RPBE ΔSCF on r2SCAN+rVV10 geometries predicts that a Cl atom (bonded to 3 Rh of the surface; one of 2 alike) of reacted InCl3 (split into ClIn (on Rh) and 2 × Cl (on Rh)) on clean Rh(111) surface (coverage 1.01 per nm²) (remark: its lab check passed, but had no case like this; other products may be lower) has a Cl 2p3/2 core-level binding energy relative to EF (calibrated against one experimental peak) of 198.71 eV.

r2SCAN+rVV10 predicts that a full inhibitor layer of butylamine (bound by BuNH2 + OH* → C4H10N* + H2O) on amorphous HfO2 with 6.7 OH per nm² (1.19 nm² cell, 4.2 molecules per nm²) (remark: one patch of a glass that a learned potential made; the full layer is unfavourable at 200 °C and 100 Pa) has a HOMO level of the slab relative to vacuum of -4.71 eV and an E_CBM − E_vac of the slab of -1.03 eV.

GGA-PBEsol gives diffusion of Ga-site Si via Ga vacancies in GaP (path: the lowest for long-range travel, charge -2) (remark: not checked against measurements) an activation barrier for hopping of 2.23 eV, a ΔVm (> 0 if the migration barrier rises under compression) of -2.0 Å³, a dE_m/dε for in-plane biaxial strain, (001) plane (ε > 0 in tension, min. over orientations) of -41 meV/%, a dE_m/dε for in-plane biaxial strain, (001) plane (ε > 0 in tension, max. over orientations) of 117 meV/%, a minimum strain derivative of the migration barrier over orientations, uniaxial stress along [110] (tensile strain positive) of -25 meV/% and an upper limit over orientations of the slope of hopping barrier versus tensile strain, uniaxial loading along [110] of 66 meV/%.

ωB97X-D3(BJ) gives the first-order saddle point on the gas-phase ligand-exchange pathway from SiH₂I₂ + BH₃ to SiH₃I + BH₂I (singlet path) a modulus of the imaginary frequency ω‡ of 185 1/cm, a Si–B distance for the extra bond between the two reactants of 2.30 Å, a Mayer bond order for the additional inter-reactant Si-B bond of 0.32 and a sum of Hirshfeld atomic charges Σq over the fragment from reactant 1 of 0.14 e.

HISS gives an Ir interstitial defect (Irᵢ) in beta-Si₃N₄ (net spin 1 μB at charge -2 and 0 μB at charge -3, in a metastable form at charge -2) (remark: one charge is never the lowest (negative U); such values missed their lab check) an Eem^vert (e⁻ capture, initial q = -2) of 0.73 eV, an E_opt (vertical), electron photoionization to the conduction band from charge -3 of 3.25 eV, an Eem^vert (h⁺ capture, initial q = -3) of 3.38 eV and a vertical valence-band-to-defect transition energy, initial charge -2 of 5.90 eV.

HSE06-D3(BJ)//r2SCAN+rVV10 predicts that the reaction Zr(NH3)* + NH3(g) → Zr(NH3)2* at the added Zr atom (originally bonded to 6 F) on β-ZrF₄(100) + 1 ZrF₄ unit (1.54 nm² cell) (remark: not checked against measurements) has a reaction energy for uptake of the ligand of -1.42 eV.

RPBE at r2SCAN's lattice predicts that a H interstitial defect paired with an O interstitial (Hᵢ–Oᵢ) in low quartz (SiO₂) (charge 0, C1 symmetry, local vibrational mode: the 2nd highest of 2, a bend or wag of H across its bond to O, in a phonon gap) (remark: its lab check passed, but had no case like this) has an ω_harm of 970 1/cm.

r2SCAN with semicore states gives an O atom (bonded to 3 In and 1 Ga at 2.00 to 2.26 Å) in amorphous In-Ga-Zn oxide (In:Ga:Zn = 2:1:1) (defect-free, quenched sample 6) (remark: such values missed their lab check; a learned potential made the glass) a ¹⁷O quadrupolar coupling constant C_Q of -1.48 MHz.

HSE06 (partly with r2SCAN force constants) + T-matrix and Boltzmann transport gives Se on O's site in alpha-Al2O3 (space group R-3c) (neutral, 1e20 defects/cm³) (remark: the same calculation in r2SCAN missed its lab check) a mean phonon scattering rate at 2 THz due solely to defect-induced IFC changes of 0.85 ns⁻¹, a mean phonon scattering rate at 3 THz due solely to defect-induced IFC changes of 5.0 ns⁻¹, a mean phonon scattering rate at 4 THz due solely to defect-induced IFC changes of 21 ns⁻¹, a mean phonon scattering rate at 6 THz due solely to defect-induced IFC changes of 210 ns⁻¹, a mean phonon scattering rate at 8 THz due solely to defect-induced IFC changes of 180 ns⁻¹ and a mean phonon scattering rate at 12 THz due solely to defect-induced IFC changes of 210 ns⁻¹.

scalar-relativistic ωB97M-V gives a pair of neutral Ge and Re atoms in vacuum (lowest electronic state found, spin-unrestricted) (remark: unlike r2SCAN's) a net number of unpaired spins at a separation of 1.3 Å of 1.

DD-PBE0 gives an interstitial O2 molecule in amorphous In-Ga-Zn oxide (In:Ga:Zn = 1:3:6) (remark: a learned potential made the glass; not checked against measurements, and a related check on crystals missed) a site-to-site standard deviation of the 0/-2 thermodynamic transition level (sites beside voids) of 0.30 eV, a site-to-site standard deviation of the 0/-1 thermodynamic transition level (sites beside voids) of 0.33 eV and a site-to-site standard deviation of the -1/-2 thermodynamic transition level (sites beside voids) of 0.39 eV.

r2SCAN-D4//ωB97X-D3(BJ) predicts that the gas-phase ion-pair formation e⁻ + Mg(OEt)2 → Mg(OEt)⁻ + OEt⁺ (rearranged) + e⁻ (remark: not checked against measurements) has a thermochemical threshold Eth(0 K) of 9.06 eV.

r2SCAN meta-GGA gives an O atom (bonded to 2 In, 1 Ga and 1 Zn; 2.52 Å from the defect) at an O vacancy (charge 0; the missing O was bonded to 2 In, 1 Ga and 1 Zn; nearest metals Zn at 1.5 Å, Ga at 1.6 Å, In at 2.3 Å, In at 2.6 Å and Zn at 3.8 Å) in underdense amorphous InGaZnO₄ of density 5.53 g/cm³ (remark: not checked against measurements; a learned potential made the glass; with the core hole its sign may differ) an initial-state contribution to the O 1s binding energy shift from the average over O atoms in the defect-free film of 0.12 eV and a ΔEB(O 1s, initial state) with respect to the same site in the defect-free cell of 0.14 eV.

ωB97M-V//ωB97X-D3(BJ) gives the loss of F⁻ from HCOF on gas-phase electron attachment to leave neutral HCO (remark: not checked against measurements) a thermochemical threshold Eth(0 K) of 1.82 eV.

RPBE//rev-vdW-DF2 gives the reaction N2H4* → 2 NH2* on Ru(0001) precovered with 1.9 (EtCp) per nm² (1.59 nm² cell) (remark: any barrier to entering the layer is left out) an ETS − E(gas-phase reactant) of 0.44 eV.

r2SCAN+rVV10 gives polar orthorhombic (Pca21) Hf0.5Zr0.5O2 with Al on 6.25% of the cation sites, compensating vacancies on 1.56% of the O sites and uncompensated vacancies on 3.12% of the O sites (stress-free, one quasi-random Hf15Zr15Al2O61 cell, uniform polarization reversal through the tetragonal structure) (remark: not checked against measurements) an energy barrier to polarisation reversal, ΔEb of 67.3 meV per formula unit, an energy of the polarization-reversed state with respect to the starting state, for a fixed dopant arrangement of 58.4 meV per formula unit and a spontaneous polarization Ps (half the switched charge along c) of 51.1 μC/cm2.

scalar-relativistic Hartree-Fock predicts that a pair of neutral Mn and Au atoms in vacuum (lowest electronic state found, head-on collision, by centre-of-mass energy) (remark: not checked against measurements) has a closest-approach distance at 1000 eV of 0.650 Å and a closest-approach distance at 3000 eV of 0.4702 Å.

a collision-limit estimate on r2SCAN-D4//PBE0-D3(BJ) gives the gas-phase reaction Ge(NEt2)4 → Ge(NEt2)3 + NEt2 (remark: not checked against measurements) an upper-bound log10 k(p→∞) at 200 °C, with k in s⁻¹ of -6.8, an upper-bound log10 k(p→∞) at 300 °C, with k in s⁻¹ of -1.8 and an upper-bound log10 k(p→∞) at 400 °C, with k in s⁻¹ of 1.6.

DD-PBE0 on HSE06 geometries predicts that B incorporated on the Ge sublattice (B(Ge)) in alpha-quartz GeO₂ (charge 0, spin 1/2, about C1 symmetry, nucleus: Ge with 4 O at 1.74 Å, 4.43 Å from the atom with the most spin) (remark: the isotropic part lacks core polarization) has an isotropic hyperfine coupling A_iso of the ⁷³Ge nucleus of 0.74 MHz and a b(⁷³Ge) (hyperfine tensor with A∥ = a + 2b) of -0.01 MHz.

DD-RSH-CAM gives Ga on Ge's site in GeSi3 (space group P-4m2) (an ordered alloy) (remark: this method missed its lab check) a maximum stable charge state of 0.00 e and a lowest thermodynamically stable charge state of -1 e.

r2SCAN with HSE06 band edges gives Au incorporated on the Ge sublattice (Au(Ge)) in zinc-blende GeSi (space group F-43m, cubic) (with the pure elements as reservoirs) (remark: not checked against measurements) a formation energy with the Fermi level at midgap of 1.45 eV and an equilibrium charge state for a mid-gap Fermi level of 0.00 e.

ωB97M-V//ωB97X-D3(BJ) gives the gas-phase dissociation ZnCl(dmp)⁻ → Zn(dmp) + Cl⁻ (dmp: 3-dimethylaminopropyl) (remark: not checked against measurements; the ion is at best metastable; a dipole-bound anion wouldn't show in this basis) a fragmentation energy at 0 K of 1.13 eV.

GGA-PBEsol gives a pseudomorphic Ru film on the bare ZrN(100) surface (remark: the same calculation in r2SCAN+rVV10 missed its lab check on wetting) a ΔEf (ML 1) per atom vs. unstrained bulk metal, negative for wetting of 1.80 eV, a difference in surface energy between the 1 ML-covered and clean substrate, film atoms referenced to the bulk metal of 2.76 J/m^2 and an Eb per atom at 1 ML vs. free atoms (positive = bound) of 5.96 eV.

HSE06+rVV10 on r2SCAN+rVV10 geometries predicts that lone sodium atom on a free-standing one-layer 1T-ZrS₂ membrane with two S vacancies, one in each face and as near each other as possible (remark: the same calculation in r2SCAN+rVV10 missed its lab check; the empty opening is metastable) has a transition-state energy for penetration relative to the free atom of -0.35 eV and an ETS for penetration vs. adatom on the pristine sheet of 2.10 eV.

harmonic transition-state theory on optB88-vdW//rev-vdW-DF2 predicts that the surface reaction Ir(C₂H₄)₂_ads → Ir(C₂H₄)_ads + C₂H₄_ads at the Al/Ir-terminated (110) surface of IrAl (remark: the same calculation in rev-vdW-DF2 missed its lab check on barriers) has a base-10 logarithm of the forward reaction rate constant in s⁻¹ at 200 °C of 5.6, a base-10 logarithm of the forward reaction rate constant in s⁻¹ at 300 °C of 7.0, a base-10 logarithm of the forward reaction rate constant in s⁻¹ at 400 °C of 7.9 and a log10 of the reverse rate constant in s⁻¹ at 300 °C, per site at unit coverages of 6.0.

r2SCAN+rVV10 gives the reaction GaCl3(g) → GaCl2* + Cl* (dissociative adsorption; GaCl2 goes to the P atom and Cl to the In atom) at the two atoms of one dimer (bare In and bare P) on adsorbate-free InP(001) in the 2×4 mixed-dimer structure (2.77 nm² cell) (remark: the saddle may be that of another motion) a TS distance between the Ga and P atoms that become bonded of 2.24 Å, a TS distance between the Cl and In atoms that become bonded of 2.39 Å, a d(Ga–Cl) at the TS (bond cleaved) of 3.98 Å and a lower bound on the TS imaginary frequency of 18 1/cm.

HISS predicts that interstitial H near the interface of Si3N4 on Si(001) (0.5 Å into the Si from interface 1, bonded to 1 N at charge +1, bonded to 2 Si at charge -1, Fermi level at the VBM of Si, against H2 molecules) (remark: one site in one model; not checked against measurements) has a formation energy, charge state +1 of -0.79 eV and a formation energy, charge state -1 of 2.15 eV.

rev-vdW-DF2 gives gaseous Ga(PMe3)H3 (from the crystal with space group P21/m, 2 formula units per primitive cell) a permanent dipole moment of 5.67 D, a lowest harmonic vibrational frequency of 83 1/cm and an average length of the Ga–P bonds of 2.432 Å.

r2SCAN+rVV10 predicts that non-polar orthorhombic (Pbcn) HfO2 with Sr on 3.12% of the cation sites and compensating vacancies on 1.56% of the O sites (stress-free, one quasi-random Hf31SrO63 cell) (remark: not checked against measurements) has a minimum pseudocubic lattice parameter of 4.935 Å, an intermediate pseudocubic lattice parameter of 5.205 Å and a longest pseudocubic lattice constant of 5.670 Å.

LAK on r2SCAN geometries gives Br-doped ZnO (P63mc, 2.78% of O sites substituted, 1.2×10²¹ cm⁻³) (periodic array of neutral dopants, at the undoped r2SCAN lattice, no spin-orbit coupling) (remark: not checked against measurements) a v_doped/v_undoped (band velocity at the Fermi surface, supercell folding corrected) of 1, a spectral weight retained by the unfolded band at EF of 96 %, a Br-projected weight of the band at EF of 1.1 % and a site-projected band weight at the Fermi surface (replaced atom, before doping) of 1.5 %.

transition-state theory on ωB97M(2)//PBE0-D3(BJ) gives the gas-phase reaction Mo(NMe2)4 + H2O → Mo(NMe2)3(OH) + HNMe2 (remark: not checked against measurements; the barrier from the reactants' complex may be much higher) a log10 k_eff (s⁻¹) per molecule at 100 Pa co-reactant pressure and 200 °C of 1.4, a log10 k_eff (s⁻¹) per molecule at 100 Pa co-reactant pressure and 300 °C of 1.6 and a log10 k_eff (s⁻¹) per molecule at 100 Pa co-reactant pressure and 400 °C of 1.8.

r2SCAN+rVV10//rev-vdW-DF2 gives the surface reaction Rh(PF₃)₂* + AlH₃Cl* ⟶ RhH(PF₃)₂* + AlH₂Cl* on the Al/Rh-terminated RhAl(110) slab (remark: this method puts whole depositions too far uphill) a reaction energy E_rxn, non-interacting separate adsorbates of -0.33 eV.